Computed values

r²SCAN gives a Zn atom (bonded to 4 O; 3.25 Å from the defect) at an O vacancy holding one H (charge +1; as H on metal; the missing O was bonded to 3 In; nearest metals In at 2.0 Å, In at 2.1 Å, In at 2.4 Å, Ga at 3.1 Å and Zn at 3.3 Å) in amorphous In-Ga-Zn-O (In:Ga:Zn = 2:3:1) (remark: such values missed their lab check; a learned potential made the glass) a C_Q(⁶⁷Zn) of 26.3 MHz and a quadrupolar asymmetry of 0.83. HSE06 on r2SCAN geometries predicts that a Zn atom (bonded to 4 O; 3.29 Å from the defect) (the lower in coupling of 2 such) at an O vacancy with one H 2.0 Å away (charge -1; as H on metal; the missing O was bonded to 1 In and 3 Zn; the metals nearest to the vacant site are In at 1.6 Å, Zn at 1.9 Å, Zn at 2.1 Å, Zn at 2.6 Å and Zn at 3.3 Å) in amorphous oxide of In and Zn in the atomic ratio 1:1 (remark: such values missed their lab check; a learned potential made the glass; it may ionize in a larger cell; metals trap two of the electrons, and in HSE06 such forms are almost never as stable as charge +1) has a C_Q(⁶⁷Zn) of 18.8 MHz. HSE06 on r2SCAN geometries predicts that a Zn atom (bonded to 4 O; 2.50 Å from the defect) at interstitial H (charge +1; as a hydroxyl; nearest metals Zn at 2.2 Å, In at 2.5 Å, Zn at 2.5 Å, In at 2.5 Å and In at 2.6 Å) in amorphous In-Ga-Zn-O (In:Ga:Zn = 5:1:6) (remark: such values missed their lab check; a learned potential made the glass) has a C_Q(⁶⁷Zn) of 18.6 MHz. LAK on r2SCAN geometries predicts that a Zn atom (neighbours O at 1.93, 1.94, 1.96 and 2.08 Å; nearest metal Zn at 2.67 Å; 3.89 Å from the defect) at interstitial H (charge +1; as a hydroxyl; nearest metals Zn at 2.4 Å, Zn at 2.5 Å, Zn at 2.5 Å, Zn at 2.6 Å and Zn at 2.6 Å) in amorphous oxide of In and Zn in the atomic ratio 1:5 (remark: such values missed their lab check; a learned potential made the glass; includes a lasting rearrangement of the glass) has a C_Q(⁶⁷Zn) of 15.6 MHz and a quadrupolar asymmetry of 0.30. r²SCAN predicts that a Zn atom (bonded to 4 O; 2.84 Å from the defect) at an O vacancy holding two H (charge +2; as one H on metal and a hydroxyl; the missing O was bonded to 4 In; nearest metals In at 1.9 Å, In at 2.4 Å, In at 2.5 Å, In at 2.9 Å and Zn at 3.5 Å) in amorphous oxide of In and Zn in the atomic ratio 2:1 (remark: such values missed their lab check; a learned potential made the glass) has a C_Q(⁶⁷Zn) of 23.3 MHz and a quadrupolar asymmetry of 0.63. LAK on r2SCAN geometries predicts that a Zn atom (bonded to 4 O; 3.91 Å from the defect) at an O vacancy holding one H (charge -1; as H on metal; the missing O was bonded to 1 In and 3 Zn; nearest metals In at 1.7 Å, Zn at 1.9 Å, Zn at 2.0 Å, Zn at 2.2 Å and Zn at 3.1 Å) in amorphous oxide of In and Zn in the atomic ratio 1:3 (remark: such values missed their lab check; a learned potential made the glass; it may ionize in a larger cell; metals trap two of the electrons, and in HSE06 such forms are almost never as stable as charge +1) has a C_Q(⁶⁷Zn) of 13.1 MHz. r²SCAN gives a Zn atom (bonded to 4 O; 3.78 Å from the defect) at an O vacancy holding one H (charge -1; as H on metal; the missing O was bonded to 1 Ga and 2 Zn; nearest metals Zn at 1.5 Å, Ga at 1.6 Å, Zn at 1.9 Å, Ga at 3.2 Å and Zn at 3.2 Å) in amorphous oxide of Ga and Zn in the atomic ratio 1:2 (remark: such values missed their lab check; a learned potential made the glass; metals trap two of the electrons, and in HSE06 such forms are almost never as stable as charge +1) a C_Q(⁶⁷Zn) of 19.6 MHz and a quadrupolar asymmetry of 0.43. r²SCAN predicts that a Zn atom (bonded to 4 O at 1.98 to 2.01 Å) in amorphous In-Ga-Zn-O (In:Ga:Zn = 1:3:6) (melt-quench model no. 6, without defects) (remark: such values missed their lab check; a learned potential made the glass) has a C_Q(⁶⁷Zn) of 34.6 MHz and a quadrupolar asymmetry of 0.22. LAK on r2SCAN geometries gives a Zn atom (bonded to 4 O; 3.72 Å from the defect) at interstitial H (charge -1; as H on metal; nearest metals In at 1.8 Å, In at 2.3 Å, In at 2.5 Å, In at 3.1 Å and In at 3.1 Å) in amorphous oxide of In and Zn in the atomic ratio 5:1 (remark: such values missed their lab check; a learned potential made the glass; usually not the lowest form at this charge; includes a lasting rearrangement of the glass) a C_Q(⁶⁷Zn) of 18.5 MHz. HSE06 on r2SCAN geometries gives a Zn atom (bonded to 4 O at 1.93 to 2.00 Å) in amorphous In-Ga-Zn oxide (In:Ga:Zn = 3:1:1) (defect-free, quenched sample 6) (remark: such values missed their lab check; a learned potential made the glass) a C_Q(⁶⁷Zn) of -6.0 MHz. r²SCAN predicts that a Zn atom (bonded to 6 O at 1.99 to 2.36 Å) in amorphous In-Ga-Zn-O (In:Ga:Zn = 1:2:1) (melt-quench model no. 7, without defects) (remark: such values missed their lab check; a learned potential made the glass) has a C_Q(⁶⁷Zn) of -21.4 MHz and a quadrupolar asymmetry of 0.44. LAK on r2SCAN geometries gives a Zn atom (bonded to 4 O; 3.38 Å from the defect) at an O vacancy holding two H (charge +2; as one H on metal and a hydroxyl; the missing O was bonded to 2 Ga and 1 Zn; nearest metals Ga at 1.8 Å, Zn at 2.2 Å, Ga at 2.9 Å, Zn at 3.1 Å and Ga at 3.2 Å) in amorphous oxide of Ga and Zn in the atomic ratio 1:1 (remark: such values missed their lab check; a learned potential made the glass) a C_Q(⁶⁷Zn) of -13.9 MHz. r²SCAN gives a Zn atom (bonded to 4 O; 3.30 Å from the defect) at an O vacancy (charge +2; the missing O was bonded to 3 Ga; nearest metals Ga at 2.5 Å, Ga at 3.3 Å, Zn at 3.3 Å, Zn at 3.4 Å and Ga at 3.5 Å) in amorphous oxide of Ga and Zn in the atomic ratio 2:1 (remark: such values missed their lab check; a learned potential made the glass; includes a lasting rearrangement of the glass) a C_Q(⁶⁷Zn) of -16.8 MHz and a quadrupolar asymmetry of 0.71. r²SCAN predicts that a Zn atom (bonded to 4 O; 3.31 Å from the defect) at an O vacancy with one H 4.4 Å away (charge -1; as H on metal; the missing O was bonded to 3 In; the metals nearest to the vacant site are In at 1.5 Å, In at 2.2 Å, Ga at 2.5 Å, In at 2.7 Å and In at 3.5 Å) in amorphous In-Ga-Zn-O (In:Ga:Zn = 3:1:2) (remark: such values missed their lab check; a learned potential made the glass; it may ionize in a larger cell; metals trap two of the electrons, and in HSE06 such forms are almost never as stable as charge +1; includes a lasting rearrangement of the glass) has a C_Q(⁶⁷Zn) of -27.7 MHz and a quadrupolar asymmetry of 0.28. LAK on r2SCAN geometries gives a Zn atom (with a share of the trapped electrons; neighbours O at 1.91, 1.99 and 2.16 Å; nearest metal Ga at 2.34 Å; 2.56 Å from the defect) at interstitial H (charge -1; as a hydroxyl; nearest metals Zn at 2.5 Å, Ga at 2.5 Å, Zn at 2.6 Å, Ga at 2.8 Å and Ga at 3.0 Å) in amorphous oxide of Ga and Zn in the atomic ratio 5:1 (remark: such values missed their lab check; a learned potential made the glass; metals trap two of the electrons; the sign means little, as η is near 1) a C_Q(⁶⁷Zn) of -27.6 MHz and a quadrupolar asymmetry of 0.94. HSE06 on r2SCAN geometries predicts that a Zn atom (neighbours O at 1.94, 2.06 and 2.13 Å; H at 1.61 Å; nearest metal Zn at 2.83 Å; 1.61 Å from the defect) at an O vacancy with one H 2.1 Å away (charge -1; as H on metal; the missing O was bonded to 2 Ga and 1 Zn; the metals nearest to the vacant site are Ga at 1.6 Å, Zn at 1.9 Å, Ga at 1.9 Å, Ga at 2.7 Å and Zn at 3.4 Å) in amorphous In-Ga-Zn-O (In:Ga:Zn = 2:1:1) (remark: such values missed their lab check; a learned potential made the glass; it may ionize in a larger cell; metals trap two of the electrons, and in HSE06 such forms are almost never as stable as charge +1; the sign means little, as η is near 1) has a C_Q(⁶⁷Zn) of -34.6 MHz and a quadrupolar asymmetry of 0.88. LAK on r2SCAN geometries gives a Zn atom (bonded to 5 O; 2.54 Å from the defect) at an O vacancy (charge 0; the missing O was bonded to 3 Ga and 1 Zn; nearest metals Ga at 1.4 Å, Ga at 1.8 Å, Ga at 2.4 Å, Zn at 2.5 Å and Ga at 3.7 Å) in amorphous In-Ga-Zn oxide (In:Ga:Zn = 1:4:1) (remark: such values missed their lab check; a learned potential made the glass) a C_Q(⁶⁷Zn) of -31.2 MHz. HSE06 on r2SCAN geometries gives a Zn atom (bonded to 5 O at 1.99 to 2.19 Å) in amorphous In-Ga-Zn-O (In:Ga:Zn = 5:1:3) (melt-quench model no. 6, without defects) (remark: such values missed their lab check; a learned potential made the glass) a C_Q(⁶⁷Zn) of 16.9 MHz. HSE06 on r2SCAN geometries predicts that a Zn atom (with a share of the trapped electrons; neighbours O at 1.95, 1.99 and 2.04 Å; nearest metal Zn at 2.41 Å; 1.83 Å from the defect) at an O vacancy holding one H (charge -1; as H on metal; the missing O was bonded to 4 Zn; nearest metals Zn at 1.6 Å, Zn at 1.8 Å, Zn at 1.8 Å, Zn at 2.5 Å and Zn at 3.4 Å) in amorphous oxide of Ga and Zn in the atomic ratio 1:5 (remark: such values missed their lab check; a learned potential made the glass; metals trap two of the electrons, and in HSE06 such forms are almost never as stable as charge +1) has a C_Q(⁶⁷Zn) of 13.3 MHz and a quadrupolar asymmetry of 0.16. LAK on r2SCAN geometries predicts that a Zn atom (with a share of the trapped electrons; neighbours O at 2.01, 2.01 and 2.12 Å; nearest metal Zn at 2.42 Å; 4.44 Å from the defect) at interstitial H (charge -1; as a hydroxyl; nearest metals Zn at 2.5 Å, Ga at 2.7 Å, Zn at 2.7 Å, In at 2.9 Å and In at 2.9 Å) in amorphous In-Ga-Zn-O (In:Ga:Zn = 2:1:3) (remark: such values missed their lab check; a learned potential made the glass; it may ionize in a larger cell; metals trap two of the electrons, and in HSE06 such forms are almost never as stable as charge +1; includes a lasting rearrangement of the glass) has a C_Q(⁶⁷Zn) of 26.5 MHz and a quadrupolar asymmetry of 0.46. HSE06 on r2SCAN geometries gives a Zn atom (bonded to 4 O; 3.69 Å from the defect) at interstitial H (charge -1; as H on metal; nearest metals Zn at 1.8 Å, In at 1.9 Å, In at 2.3 Å, Zn at 2.8 Å and Zn at 3.2 Å) in amorphous oxide of In and Zn in the atomic ratio 1:2 (remark: such values missed their lab check; a learned potential made the glass; usually not the lowest form at this charge; includes a lasting rearrangement of the glass) a C_Q(⁶⁷Zn) of 16.9 MHz. r²SCAN predicts that a Zn atom (bonded to 4 O at 1.88 to 2.04 Å) in amorphous In-Ga-Zn-O (In:Ga:Zn = 4:1:1) (melt-quench model no. 7, without defects) (remark: such values missed their lab check; a learned potential made the glass) has a C_Q(⁶⁷Zn) of 26.3 MHz and a quadrupolar asymmetry of 0.88. LAK on r2SCAN geometries predicts that a Zn atom (neighbours O at 2.03, 2.03 and 2.05 Å; H at 1.54 Å; nearest metal Zn at 2.67 Å; 1.54 Å from the defect) at an O vacancy with one H 2.2 Å away (charge -1; as H on metal; the missing O was bonded to 1 In and 3 Zn; the metals nearest to the vacant site are Zn at 1.5 Å, In at 1.9 Å, Zn at 2.4 Å, Zn at 2.5 Å and Zn at 3.7 Å) in amorphous In-Ga-Zn-O (In:Ga:Zn = 2:1:2) (remark: such values missed their lab check; a learned potential made the glass; metals trap two of the electrons, and in HSE06 such forms are almost never as stable as charge +1) has a C_Q(⁶⁷Zn) of -31.6 MHz and a quadrupolar asymmetry of 0.78. HSE06 on r2SCAN geometries predicts that a Zn atom (neighbours O at 1.94, 1.99 and 2.03 Å; H at 1.67 Å; nearest metal Zn at 2.69 Å; 1.67 Å from the defect) at an O vacancy with one H 2.1 Å away (charge -1; as H on metal; the missing O was bonded to 1 Ga and 3 Zn; the metals nearest to the vacant site are Ga at 1.5 Å, Zn at 1.7 Å, Zn at 1.8 Å, Zn at 2.0 Å and Zn at 3.3 Å) in amorphous In-Ga-Zn-O (In:Ga:Zn = 1:1:2) (remark: such values missed their lab check; a learned potential made the glass; it may ionize in a larger cell; metals trap two of the electrons, and in HSE06 such forms are almost never as stable as charge +1) has a C_Q(⁶⁷Zn) of 10.8 MHz and a quadrupolar asymmetry of 0.81.